Relaxed structures from a DFT study of these cases:
- bis(ethylcyclopentadienyl)ruthenium adsorbed on a full inhibitor layer of (dimethylamino)trimethylsilane (bound by SiMe3(NMe2) + H* → SiC3H9* + C2H7N; 2.8 per nm²) on wurtzite CoO(0001) with 5.7 bridging OH per nm² (a model of cobalt's native oxide)
- the reaction Ru(EtCp)2 → C14H17Ru* + H* (by C-H scission, and then H2O leaves to the gas; Ru(EtCp)2 = bis(ethylcyclopentadienyl)ruthenium) at a full inhibitor layer of (dimethylamino)trimethylsilane (bound by SiMe3(NMe2) + H* → SiC3H9* + C2H7N; 2.8 per nm²) on wurtzite CoO(0001) with 5.7 bridging OH per nm² (a model of cobalt's native oxide)
- the reaction O-H* + Ru(EtCp)2 → O-Ru(EtCp)* + EtCpH (Ru(EtCp)2 = bis(ethylcyclopentadienyl)ruthenium) at a full inhibitor layer of (dimethylamino)trimethylsilane (bound by SiMe3(NMe2) + H* → SiC3H9* + C2H7N; 2.8 per nm²) on wurtzite CoO(0001) with 5.7 bridging OH per nm² (a model of cobalt's native oxide)
- the reaction O-[C3H9Si]* + Ru(EtCp)2 → O-Ru(EtCp)* + [C3H9Si]EtCp (Ru(EtCp)2 = bis(ethylcyclopentadienyl)ruthenium) at a full inhibitor layer of (dimethylamino)trimethylsilane (bound by SiMe3(NMe2) + H* → SiC3H9* + C2H7N; 2.8 per nm²) on wurtzite CoO(0001) with 5.7 bridging OH per nm² (a model of cobalt's native oxide)
- bis(ethylcyclopentadienyl)ruthenium adsorbed on a full inhibitor layer of (dimethylamino)trimethylsilane (bound by SiMe3(NMe2) + H* → SiC3H9* + C2H7N; 2.8 per nm²), less one molecule per cell, on wurtzite CoO(0001) with 5.7 bridging OH per nm² (a model of cobalt's native oxide)
- the reaction Ru(EtCp)2 → C14H17Ru* + H* (by C-H scission, and then H2O leaves to the gas; Ru(EtCp)2 = bis(ethylcyclopentadienyl)ruthenium) at a full inhibitor layer of (dimethylamino)trimethylsilane (bound by SiMe3(NMe2) + H* → SiC3H9* + C2H7N; 2.8 per nm²), less one molecule per cell, on wurtzite CoO(0001) with 5.7 bridging OH per nm² (a model of cobalt's native oxide)
- the reaction O-H* + Ru(EtCp)2 → O-Ru(EtCp)* + EtCpH (Ru(EtCp)2 = bis(ethylcyclopentadienyl)ruthenium) at a full inhibitor layer of (dimethylamino)trimethylsilane (bound by SiMe3(NMe2) + H* → SiC3H9* + C2H7N; 2.8 per nm²), less one molecule per cell, on wurtzite CoO(0001) with 5.7 bridging OH per nm² (a model of cobalt's native oxide)
- the reaction O-[C3H9Si]* + Ru(EtCp)2 → O-Ru(EtCp)* + [C3H9Si]EtCp (Ru(EtCp)2 = bis(ethylcyclopentadienyl)ruthenium) at a full inhibitor layer of (dimethylamino)trimethylsilane (bound by SiMe3(NMe2) + H* → SiC3H9* + C2H7N; 2.8 per nm²), less one molecule per cell, on wurtzite CoO(0001) with 5.7 bridging OH per nm² (a model of cobalt's native oxide)

They can include metastable forms and reference structures, such as a clean host or a free molecule. Learned potentials proposed many of the starting structures, and made any amorphous part.

A slab (C9Co48H40O56Si3), relaxed in r2SCAN+rVV10 with the first 40 atoms held:
156
Lattice="12.7368 0 0 -6.3684 11.0304 0 0 0 25" pbc="T T F"
H 1.754 0.906 6.001
H 8.122 0.905 6.001
H 0.161 3.662 6
H 6.529 3.664 6.001
H -1.429 6.42 6.001
H 4.937 6.42 6.001
H -3.023 9.176 6.001
H 3.343 9.177 6.001
O 1.616 0.841 6.953
O 7.983 0.842 6.953
O 4.662 0.851 7.036
O 11.029 0.853 7.035
O 0.023 3.599 6.952
O 3.07 3.609 7.035
O 6.391 3.6 6.953
O 9.437 3.61 7.036
O -1.568 6.356 6.953
O 1.477 6.366 7.035
O 4.799 6.357 6.953
O 7.845 6.368 7.035
O -3.161 9.113 6.953
O -0.115 9.124 7.035
O 3.206 9.114 6.953
O 6.253 9.125 7.036
Co -0.131 1.685 7.573
Co 6.237 1.686 7.574
Co -1.722 4.443 7.574
Co 4.645 4.444 7.574
Co -3.314 7.199 7.574
Co 3.053 7.201 7.574
Co -4.906 9.958 7.574
Co 1.461 9.959 7.574
Co 3.227 1.888 7.74
Co 9.595 1.89 7.74
Co 1.635 4.645 7.739
Co 8.002 4.647 7.74
Co 0.044 7.403 7.741
Co 6.411 7.405 7.739
Co -1.549 10.16 7.74
Co 4.818 10.162 7.739
O -0.05 1.82 9.518
O 6.326 1.822 9.514
O -1.635 4.585 9.516
O 4.727 4.575 9.516
O -3.237 7.336 9.52
O 3.13 7.331 9.519
O -4.821 10.098 9.512
O 1.548 10.093 9.514
O 3.218 1.859 9.701
O 9.593 1.864 9.701
O 1.619 4.614 9.704
O 7.989 4.623 9.702
O 0.035 7.369 9.703
O 6.404 7.376 9.701
O -1.562 10.126 9.7
O 4.804 10.133 9.702
Co 1.567 0.916 10.117
Co 7.942 0.915 10.104
Co -0.029 3.669 10.128
Co 6.343 3.672 10.119
Co -1.621 6.435 10.121
Co 4.751 6.428 10.103
Co -3.214 9.187 10.124
Co 3.158 9.182 10.12
Co 4.793 0.933 10.402
Co 11.158 0.935 10.417
Co 3.193 3.692 10.414
Co 9.565 3.701 10.407
Co 1.602 6.444 10.421
Co 7.971 6.452 10.422
Co 0.014 9.207 10.406
Co 6.383 9.214 10.405
O 1.571 0.843 12.036
O 7.961 0.842 12.024
O 6.343 3.587 12.039
O -1.618 6.38 12.045
O 4.762 6.352 12.023
O -3.222 9.119 12.044
O 3.154 9.091 12.04
O -0.034 3.584 12.051
O 4.789 0.904 12.38
O 11.135 0.899 12.407
O 3.18 3.673 12.393
O 9.554 3.69 12.382
O 1.579 6.408 12.413
O 7.949 6.422 12.416
O 0.014 9.187 12.381
O 6.369 9.196 12.38
Co 0.063 1.802 12.749
Co 6.446 1.803 12.728
Co -1.528 4.6 12.722
Co 4.841 4.581 12.724
Co 3.247 7.309 12.734
Co 1.665 10.102 12.729
Co -3.132 7.348 12.756
Co -4.719 10.104 12.759
Co 3.067 1.763 13.033
Co 9.43 1.772 13.015
Co 1.442 4.515 13.047
Co 7.812 4.526 13.041
Co -0.129 7.284 13.036
Co 6.235 7.288 13.005
Co -1.714 10.043 13.029
Co 4.628 10.033 13.031
O 1.422 2.603 14.093
O 7.81 2.615 14.062
O 4.618 8.123 14.056
O -1.758 8.169 14.073
O -3.354 10.905 14.097
O -0.22 5.331 14.187
O 6.145 5.31 14.183
O 2.97 10.842 14.177
H 1.329 2.501 15.043
H 7.719 2.472 15.007
H 4.529 7.98 15.001
H -1.869 8.086 15.022
H -3.455 10.854 15.05
H 5.422 2.457 15.226
H -0.936 2.476 15.325
H 3.915 3.366 15.34
H 10.293 3.389 15.31
H 2.221 8.029 15.27
H 0.748 8.978 15.476
Si -0.55 4.93 15.742
Si 5.827 4.888 15.734
Si 2.724 10.446 15.747
C 4.91 3.246 15.786
C -1.474 3.294 15.815
C 1.766 8.831 15.859
H 3.783 6.28 16.023
H -2.577 6.352 16.001
H 5.104 9.738 16.11
H 7.078 0.826 16.181
H 8.197 4.228 16.235
H 1.792 4.203 16.307
C 4.709 6.131 16.585
C -1.658 6.194 16.573
C 4.368 10.344 16.644
H 11.159 0.318 16.743
C 8.057 0.692 16.653
H 8.561 1.662 16.71
C 7.416 4.815 16.725
C 1.032 4.854 16.744
H 5.201 7.099 16.725
H -1.145 7.151 16.703
H 4.77 2.894 16.813
H -1.673 2.997 16.85
H 1.47 5.853 16.813
H 7.815 5.824 16.863
H 1.682 8.482 16.894
H -1.953 5.847 17.568
H 4.424 5.771 17.578
H 7.875 0.368 17.682
H 7.251 4.39 17.719
H 4.257 9.933 17.651
H 0.841 4.51 17.765

A slab (C9Co48H40O56Si3), relaxed in r2SCAN+rVV10 with the first 40 atoms held:
156
Lattice="12.7368 0 0 -6.3684 11.0304 0 0 0 25" pbc="T T F"
H 1.754 0.906 6.001
H 8.122 0.905 6.001
H 0.161 3.662 6
H 6.529 3.664 6.001
H -1.429 6.42 6.001
H 4.937 6.42 6.001
H -3.023 9.176 6.001
H 3.343 9.177 6.001
O 1.616 0.841 6.953
O 7.983 0.842 6.953
O 4.662 0.851 7.036
O 11.029 0.853 7.035
O 0.023 3.599 6.952
O 3.07 3.609 7.035
O 6.391 3.6 6.953
O 9.437 3.61 7.036
O -1.568 6.356 6.953
O 1.477 6.366 7.035
O 4.799 6.357 6.953
O 7.845 6.368 7.035
O -3.161 9.113 6.953
O -0.115 9.124 7.035
O 3.206 9.114 6.953
O 6.253 9.125 7.036
Co -0.131 1.685 7.573
Co 6.237 1.686 7.574
Co -1.722 4.443 7.574
Co 4.645 4.444 7.574
Co -3.314 7.199 7.574
Co 3.053 7.201 7.574
Co -4.906 9.958 7.574
Co 1.461 9.959 7.574
Co 3.227 1.888 7.74
Co 9.595 1.89 7.74
Co 1.635 4.645 7.739
Co 8.002 4.647 7.74
Co 0.044 7.403 7.741
Co 6.411 7.405 7.739
Co -1.549 10.16 7.74
Co 4.818 10.162 7.739
O -0.048 1.834 9.514
O 6.326 1.826 9.515
O -1.639 4.595 9.514
O 4.726 4.583 9.514
O -3.241 7.343 9.52
O 3.12 7.341 9.522
O -4.821 10.109 9.51
O 1.539 10.104 9.516
O 3.218 1.863 9.701
O 9.577 1.864 9.701
O 1.623 4.627 9.702
O 7.989 4.626 9.7
O 0.03 7.379 9.708
O 6.396 7.371 9.701
O -1.557 10.132 9.702
O 4.796 10.132 9.7
Co 1.565 0.928 10.12
Co 7.931 0.917 10.136
Co -0.027 3.686 10.117
Co 6.341 3.678 10.114
Co -1.626 6.444 10.129
Co 4.737 6.435 10.11
Co -3.212 9.197 10.115
Co 3.143 9.193 10.124
Co 4.792 0.939 10.405
Co 11.155 0.943 10.395
Co 3.193 3.698 10.412
Co 9.564 3.704 10.4
Co 1.594 6.452 10.43
Co 7.968 6.454 10.42
Co 0.016 9.215 10.422
Co 6.383 9.215 10.385
O 1.555 0.849 12.039
O -0.028 3.609 12.038
O 6.34 3.595 12.032
O 4.72 6.349 12.031
O -3.222 9.139 12.034
O 3.128 9.116 12.047
O 7.938 0.836 12.059
O -1.638 6.38 12.054
O 4.775 0.913 12.383
O 11.141 0.916 12.377
O 3.168 3.669 12.386
O 9.549 3.683 12.373
O 1.559 6.414 12.426
O 7.941 6.421 12.413
O 0.016 9.196 12.403
O 6.373 9.186 12.357
Co 0.055 1.834 12.737
Co 6.427 1.822 12.748
Co -1.534 4.588 12.725
Co 4.83 4.567 12.725
Co 3.218 7.336 12.742
Co -3.15 7.369 12.742
Co -4.725 10.11 12.754
Co 1.663 10.112 12.815
Co 3.051 1.771 13.032
Co 9.434 1.781 13.008
Co -0.146 7.294 13.028
Co 6.222 7.28 12.975
Co 4.646 10.037 12.974
Co -1.719 10.054 13.032
Co 1.433 4.518 13.076
Co 7.806 4.521 13.054
O 4.614 8.129 14.048
O 1.417 2.622 14.091
O 7.801 2.633 14.062
O -1.787 8.171 14.084
O -3.367 10.906 14.097
O -0.259 5.322 14.194
O 6.126 5.313 14.165
O 3.021 10.894 14.182
H 1.271 2.572 15.038
H 7.701 2.574 15.014
H 4.554 8.086 15.006
H -1.919 8.151 15.034
H -3.497 10.867 15.047
H 3.294 6.088 15.25
H 9.652 4.439 15.299
H -3.092 6.202 15.302
H 12.066 0.61 15.388
H 3.39 4.337 15.455
H 5.736 9.899 15.634
Si -0.788 5.284 15.745
Si 5.646 5.344 15.73
C -2.669 5.322 15.8
C 3.77 5.293 15.835
Si 3.39 10.832 15.778
H 6.919 7.485 15.887
H 2.755 8.415 15.988
C 5.262 10.823 15.975
H -0.599 2.821 16.085
H 5.924 2.92 16.22
H 9.539 2.234 16.332
H -0.271 7.687 16.262
C -0.269 3.712 16.626
C 6.314 6.892 16.58
C 2.608 9.328 16.571
H 1.527 9.476 16.647
C 9.132 1.296 16.719
H 8.04 1.354 16.696
H 7.359 3.837 16.736
C 6.267 3.853 16.678
C -0.064 6.714 16.713
H 0.818 3.666 16.756
H -3.034 5.315 16.832
H 1.024 6.615 16.762
H 3.431 5.394 16.872
H 5.522 7.541 16.967
H 5.55 10.98 17.019
H 6.953 6.632 17.428
H -0.715 3.666 17.624
H 2.982 9.154 17.583
H 5.89 3.871 17.705
H -0.437 6.732 17.742
H 9.425 1.224 17.771

A slab (C23Co48H58O56RuSi3), relaxed in r2SCAN+rVV10 with the first 40 atoms held:
189
Lattice="12.7368 0 0 -6.3684 11.0304 0 0 0 30" pbc="T T F"
H 1.754 0.906 6
H 8.122 0.905 6.001
H 0.161 3.662 6
H 6.529 3.664 6.001
H -1.429 6.42 6.001
H 4.937 6.42 6
H -3.023 9.176 6.001
H 3.343 9.177 6.001
O 1.616 0.841 6.953
O 7.983 0.842 6.953
O 4.662 0.851 7.036
O 11.029 0.853 7.035
O 0.023 3.599 6.952
O 3.07 3.609 7.035
O 6.391 3.6 6.953
O 9.437 3.61 7.036
O -1.568 6.356 6.953
O 1.477 6.366 7.035
O 4.799 6.357 6.953
O 7.845 6.368 7.035
O -3.161 9.113 6.953
O -0.115 9.124 7.035
O 3.206 9.114 6.953
O 6.253 9.125 7.036
Co -0.131 1.685 7.573
Co 6.237 1.686 7.574
Co -1.722 4.443 7.574
Co 4.645 4.444 7.575
Co -3.314 7.199 7.574
Co 3.053 7.201 7.575
Co -4.906 9.958 7.574
Co 1.461 9.959 7.574
Co 3.227 1.888 7.74
Co 9.595 1.89 7.74
Co 1.635 4.645 7.739
Co 8.002 4.647 7.74
Co 0.044 7.403 7.741
Co 6.411 7.405 7.74
Co -1.549 10.16 7.74
Co 4.818 10.162 7.739
O -0.047 1.804 9.506
O 6.346 1.902 9.504
O -1.585 4.567 9.513
O 4.685 4.59 9.533
O -3.232 7.276 9.521
O 3.108 7.363 9.521
O -4.815 10.071 9.508
O 1.526 10.133 9.515
O 9.606 1.838 9.691
O 3.192 1.91 9.694
O 1.629 4.647 9.721
O 8.011 4.61 9.71
O 6.405 7.341 9.706
O 0.001 7.403 9.711
O 4.82 10.108 9.699
O -1.578 10.169 9.69
Co 1.572 0.903 10.085
Co 7.93 0.954 10.116
Co 0.008 3.64 10.13
Co 6.32 3.743 10.143
Co 4.723 6.448 10.123
Co -3.202 9.143 10.067
Co 3.14 9.22 10.112
Co -1.615 6.404 10.163
Co 4.794 1.004 10.33
Co 11.172 0.912 10.405
Co 9.604 3.679 10.366
Co 1.576 6.485 10.419
Co -0.007 9.248 10.396
Co 6.391 9.179 10.415
Co 3.176 3.712 10.492
Co 7.971 6.434 10.455
O 1.59 0.778 11.981
O 7.923 0.975 12.036
O 0.117 3.447 12.047
O 4.653 6.443 12.039
O -3.112 8.967 11.966
O 3.094 9.224 12.032
O 6.309 3.807 12.079
O -1.562 6.23 12.082
O 4.841 1.068 12.29
O 9.673 3.648 12.334
O 11.174 0.898 12.383
O 1.498 6.511 12.437
O 6.411 9.153 12.385
O -0.029 9.292 12.397
O 3.139 3.671 12.511
O 7.946 6.415 12.472
Co 6.447 1.998 12.715
Co 3.167 7.444 12.736
Co -4.614 10.02 12.663
Co 1.631 10.238 12.748
Co 0.141 1.683 12.849
Co -1.369 4.451 12.775
Co 4.781 4.704 12.832
Co -3.066 7.255 12.83
Co -1.746 10.19 12.764
Co 7.96 4.522 12.925
Co 1.442 4.587 12.936
Co 9.481 1.792 13.033
Co -0.2 7.391 12.954
Co 4.664 10.065 13.004
Co 3.062 1.66 13.053
Co 6.192 7.286 13.09
O -3.236 10.722 13.895
O 7.812 2.79 14.043
O 4.506 8.276 14.042
O 9.299 0.002 14.177
O -1.704 7.679 14.248
O -0.063 4.757 14.328
O 1.436 1.822 14.437
O 5.784 5.658 14.383
H -1.814 8.511 14.725
H -5.821 10.634 14.827
H 1.291 2.638 14.93
H 7.719 2.805 14.999
H 2.825 5.85 15.049
H 4.47 8.225 15
H 4.836 2.607 15.068
H 9.821 3.889 15.148
H 3.111 4.107 15.118
H -3.997 8.498 15.139
H 5.575 0.03 15.197
H -2.951 5.661 15.269
H 2.107 8.349 15.301
H 7.038 8.153 15.372
H 0.649 9.308 15.485
C 3.294 5.05 15.64
C -5.21 10.25 15.639
Ru 2.852 0.56 15.746
C -2.567 4.747 15.733
C -4.873 8.789 15.738
C 4.543 1.9 15.831
Si -0.694 4.763 15.839
Si 2.696 10.711 15.771
C 4.974 0.547 15.935
Si 5.106 5.525 15.865
C 1.655 9.157 15.889
H -0.562 2.311 16.219
H 5.037 9.85 16.198
H -0.358 7.142 16.316
H 7.245 1.33 16.406
H 6.411 3.44 16.449
H 8.883 2.012 16.548
H 2.758 5.028 16.593
C 8.274 1.112 16.689
H 9.724 4.664 16.73
H 4.058 7.664 16.727
C 4.305 10.493 16.682
H 11.142 0.442 16.797
C -0.235 3.197 16.77
C 6.11 4.361 16.943
C -0.14 6.223 16.859
H 1.546 8.794 16.914
H -1.207 8.984 16.929
C -5.236 10.8 16.935
C 3.692 2.15 16.969
H 0.837 3.091 16.957
C 4.926 7.045 16.967
H 0.93 6.204 17.074
H 5.795 7.694 17.075
C -1.937 10.971 17.114
H 0.56 0.638 17.231
H 3.207 3.079 17.212
H 8.06 6.474 17.192
C -4.655 8.575 17.209
H 7.02 4.871 17.265
H -3.107 7.162 17.415
C 3.646 0.969 17.747
H -0.736 3.187 17.743
C -4.156 7.275 17.724
C -1.538 9.667 17.715
H 4.134 10.099 17.688
H 8.276 0.907 17.763
H 5.564 4.076 17.846
H -0.675 6.25 17.814
C -4.896 9.723 17.873
H 4.721 6.639 17.965
H -2.403 9.206 18.189
H 0.446 10.322 18.325
H 3.088 0.849 18.664
C -0.429 9.837 18.757
H -4.814 9.855 18.945
C 8.455 7.082 19.227
H -0.122 8.868 19.154
H 8.807 6.092 19.524
H 7.415 7.183 19.545
H -0.774 10.454 19.589
H -3.693 7.821 19.776

A slab (C16Co48H48O56RuSi3), relaxed in r2SCAN+rVV10 with the first 40 atoms held:
172
Lattice="12.7368 0 0 -6.3684 11.0304 0 0 0 30" pbc="T T F"
H 1.754 0.906 6
H 8.122 0.905 6.001
H 0.161 3.662 6
H 6.529 3.664 6.001
H -1.429 6.42 6.001
H 4.937 6.42 6
H -3.023 9.176 6.001
H 3.343 9.177 6.001
O 1.616 0.841 6.953
O 7.983 0.842 6.953
O 4.662 0.851 7.036
O 11.029 0.853 7.035
O 0.023 3.599 6.952
O 3.07 3.609 7.035
O 6.391 3.6 6.953
O 9.437 3.61 7.036
O -1.568 6.356 6.953
O 1.477 6.366 7.035
O 4.799 6.357 6.953
O 7.845 6.368 7.035
O -3.161 9.113 6.953
O -0.115 9.124 7.035
O 3.206 9.114 6.953
O 6.253 9.125 7.036
Co -0.131 1.685 7.573
Co 6.237 1.686 7.574
Co -1.722 4.443 7.574
Co 4.645 4.444 7.575
Co -3.314 7.199 7.574
Co 3.053 7.201 7.575
Co -4.906 9.958 7.574
Co 1.461 9.959 7.574
Co 3.227 1.888 7.74
Co 9.595 1.89 7.74
Co 1.635 4.645 7.739
Co 8.002 4.647 7.74
Co 0.044 7.403 7.741
Co 6.411 7.405 7.74
Co -1.549 10.16 7.74
Co 4.818 10.162 7.739
O -0.03 1.782 9.521
O 6.352 1.868 9.505
O -1.598 4.545 9.525
O 4.711 4.599 9.523
O -3.212 7.301 9.508
O 3.108 7.347 9.521
O -4.821 10.112 9.511
O 1.517 10.112 9.519
O 3.219 1.911 9.703
O 9.589 1.855 9.692
O 1.578 4.636 9.719
O 8.003 4.607 9.702
O 0.001 7.4 9.706
O 6.409 7.367 9.699
O -1.58 10.144 9.691
O 4.792 10.108 9.693
Co 1.589 0.916 10.146
Co 7.939 0.929 10.128
Co 6.335 3.712 10.135
Co 4.738 6.46 10.106
Co -3.224 9.162 10.084
Co 3.128 9.203 10.123
Co -0.023 3.608 10.183
Co -1.613 6.396 10.151
Co 4.81 0.965 10.331
Co 11.15 0.915 10.397
Co 3.169 3.746 10.414
Co 9.58 3.685 10.406
Co 7.987 6.443 10.41
Co 1.567 6.481 10.413
Co -0.013 9.232 10.422
Co 6.386 9.213 10.395
O 7.955 0.893 12.05
O 4.698 6.415 12.026
O -3.227 8.986 11.973
O 3.085 9.155 12.044
O 1.758 0.826 12.06
O 0.078 3.368 12.114
O 6.295 3.667 12.059
O -1.568 6.226 12.063
O 4.847 0.948 12.311
O 11.128 0.887 12.359
O 9.574 3.66 12.378
O 3.118 3.788 12.446
O 7.962 6.411 12.387
O 1.501 6.497 12.421
O 6.373 9.2 12.357
O -0.052 9.26 12.418
Co 6.467 1.891 12.74
Co -1.441 4.435 12.734
Co 3.186 7.381 12.742
Co 0.153 1.577 12.846
Co 3.198 1.866 12.799
Co 4.827 4.68 12.787
Co -3.083 7.26 12.802
Co 1.625 10.165 12.781
Co 1.388 4.595 12.929
Co -4.67 10.021 12.873
Co -1.812 10.092 12.855
Co 9.461 1.779 13.048
Co 7.838 4.545 13.046
Co 6.247 7.303 12.965
Co -0.209 7.352 13.008
Co 4.636 10.036 13.002
O 4.563 8.168 14.031
O 7.792 2.689 14.083
O -0.13 4.954 14.226
O 6.145 5.407 14.19
O -1.756 7.729 14.212
O -3.245 10.372 14.157
O 2.981 10.935 14.195
O 0.764 0.562 14.464
H -1.947 8.538 14.707
H 4.312 3.39 14.801
H 7.655 2.688 15.034
H 4.454 8.111 14.983
H 0.149 0.561 15.204
Ru 2.77 0.932 15.2
H 9.64 4.523 15.258
H 5.606 1.088 15.408
C 3.997 2.657 15.536
H 3.615 6.01 15.519
H 6.808 8.196 15.495
H 2.098 8.253 15.512
H -1.329 2.366 15.578
H -2.644 6.207 15.596
H 0.74 9.363 15.664
Si -0.678 4.726 15.754
Si 6.099 5.793 15.79
H 8.184 7.135 15.778
Si 2.867 10.621 15.803
C 4.708 1.46 15.884
C -2.483 5.173 15.896
H 5.27 9.831 15.878
C 1.744 9.141 16.047
H 0.352 2.446 16.119
C 7.147 7.325 16.067
C -0.629 2.91 16.226
C 2.865 2.801 16.395
H 2.17 3.624 16.39
C 4.32 6.088 16.353
H 7.479 1.221 16.575
H 9.099 1.945 16.597
H 7.817 4.189 16.641
C 4.565 10.313 16.559
C 8.533 1.026 16.781
H 6.181 3.511 16.784
H 1.383 5.694 16.81
H 0.046 6.834 16.765
H 4.178 7.07 16.815
H -1.53 9.908 16.842
H 11.376 0.23 16.879
C 3.964 0.806 16.914
C 6.777 4.423 16.868
H -2.828 5.044 16.927
C 0.302 5.786 16.942
H 4.026 5.344 17.098
H 7.148 7.614 17.123
H 1.64 8.869 17.102
C 2.821 1.649 17.224
H -0.973 2.777 17.258
H 4.491 9.684 17.452
C -2.051 10.542 17.567
H -2.968 10.012 17.842
H 8.616 0.811 17.851
H 6.739 4.733 17.917
H 2.065 1.428 17.966
H 0.068 5.553 17.984
H 6.126 0.225 18.533
C -1.171 10.748 18.802
H -0.917 9.791 19.261
H 4.687 0.329 19.547

A slab (C9Co48H40O56Si3), relaxed in r2SCAN+rVV10 with the first 40 atoms held:
156
Lattice="12.7368 0 0 -6.3684 11.0304 0 0 0 25" pbc="T T F"
H 1.754 0.906 6.001
H 8.122 0.905 6.001
H 0.161 3.662 6
H 6.529 3.664 6.001
H -1.429 6.42 6.001
H 4.937 6.42 6.001
H -3.023 9.176 6.001
H 3.343 9.177 6.001
O 1.616 0.841 6.953
O 7.983 0.842 6.953
O 4.662 0.851 7.036
O 11.029 0.853 7.035
O 0.023 3.599 6.952
O 3.07 3.609 7.035
O 6.391 3.6 6.953
O 9.437 3.61 7.036
O -1.568 6.356 6.953
O 1.477 6.366 7.035
O 4.799 6.357 6.953
O 7.845 6.368 7.035
O -3.161 9.113 6.953
O -0.115 9.124 7.035
O 3.206 9.114 6.953
O 6.253 9.125 7.036
Co -0.131 1.685 7.573
Co 6.237 1.686 7.574
Co -1.722 4.443 7.574
Co 4.645 4.444 7.574
Co -3.314 7.199 7.574
Co 3.053 7.201 7.574
Co -4.906 9.958 7.574
Co 1.461 9.959 7.574
Co 3.227 1.888 7.74
Co 9.595 1.89 7.74
Co 1.635 4.645 7.739
Co 8.002 4.647 7.74
Co 0.044 7.403 7.741
Co 6.411 7.405 7.739
Co -1.549 10.16 7.74
Co 4.818 10.162 7.739
O -0.053 1.83 9.516
O 6.325 1.828 9.512
O -1.642 4.595 9.516
O 4.724 4.587 9.515
O -3.246 7.337 9.525
O 3.13 7.343 9.518
O -4.821 10.107 9.512
O 1.545 10.099 9.514
O 3.215 1.862 9.699
O 9.586 1.871 9.703
O 1.618 4.622 9.7
O 7.992 4.633 9.703
O 0.026 7.37 9.706
O 6.404 7.38 9.705
O -1.565 10.127 9.7
O 4.805 10.14 9.701
Co 1.562 0.925 10.12
Co 7.938 0.92 10.111
Co -0.034 3.682 10.118
Co 6.343 3.683 10.104
Co -1.631 6.44 10.136
Co 4.748 6.44 10.109
Co -3.218 9.19 10.124
Co 3.158 9.195 10.12
Co 4.79 0.936 10.395
Co 11.157 0.942 10.412
Co 3.19 3.697 10.407
Co 9.564 3.71 10.412
Co 1.602 6.452 10.414
Co 7.966 6.457 10.441
Co 0.013 9.21 10.403
Co 6.384 9.221 10.404
O 7.947 0.831 12.033
O 1.552 0.852 12.038
O -0.04 3.602 12.038
O 6.343 3.592 12.022
O 4.756 6.368 12.033
O -3.228 9.123 12.044
O 3.16 9.108 12.039
O -1.641 6.373 12.064
O 4.78 0.902 12.371
O 11.128 0.907 12.401
O 3.176 3.675 12.38
O 9.548 3.693 12.389
O 1.587 6.42 12.402
O 7.927 6.421 12.444
O 0.013 9.184 12.381
O 6.368 9.206 12.378
Co 0.045 1.826 12.749
Co 6.432 1.81 12.708
Co 4.837 4.584 12.701
Co 3.242 7.335 12.747
Co -1.529 4.589 12.75
Co -3.15 7.357 12.768
Co -4.723 10.115 12.759
Co 1.667 10.089 12.753
Co 3.057 1.76 13.034
Co 9.421 1.781 12.987
Co 1.448 4.522 13.039
Co -0.13 7.286 13.009
Co 6.222 7.303 13.008
Co -1.718 10.043 13.026
Co 4.631 10.046 13.047
Co 7.79 4.52 13.067
O 1.408 2.616 14.067
O 7.792 2.621 14.064
O 4.625 8.146 14.061
O -1.767 8.165 14.087
O -3.353 10.904 14.098
O 6.103 5.231 14.219
O -0.185 5.338 14.173
O 2.979 10.839 14.18
H 5.206 2.347 14.958
H 1.28 2.579 15.017
H 7.679 2.568 15.016
H 4.498 8.07 15.009
H -1.881 8.163 15.041
H -3.449 10.878 15.053
H 3.684 3.222 15.17
H 9.899 4.532 15.533
H 6.647 0.766 15.56
C 4.688 3.079 15.587
H -2.867 6.287 15.558
H 0.329 10.042 15.56
Si 5.577 4.736 15.69
H 3.525 6.13 15.663
Si -0.532 5.387 15.774
Si 2.626 10.918 15.778
H 9.635 2.316 15.986
C -2.39 5.412 16.009
H 0.071 7.811 16.037
C 0.766 10.935 16.022
H -0.284 2.957 16.285
H 2.868 8.504 16.342
C 4.306 5.913 16.4
H 10.904 1.232 16.536
C 9.821 1.39 16.535
H 4.57 2.632 16.58
H 1.363 6.746 16.576
C 0.278 6.878 16.567
H 1.218 3.848 16.655
C 0.124 3.888 16.689
H 7.72 3.857 16.699
H 4.744 6.859 16.728
C 3.282 9.441 16.719
H 4.374 9.391 16.667
C 6.977 4.625 16.927
H 7.512 5.577 16.981
H -2.665 5.381 17.067
H 0.497 10.922 17.082
H 3.819 5.466 17.273
H 9.516 1.548 17.574
H -0.041 7.004 17.606
H -0.164 3.932 17.744
H 3.013 9.509 17.777
H 6.579 4.41 17.923
